Computed values

- Li2SnPb3Cl10 (P1, triclinic): HSE (remark: doubtful: it includes the strain energy of another functional's geometry) energy of mixing from LiSn2Cl5 and LiPb2Cl5 in the P1 structure 0.347 meV/atom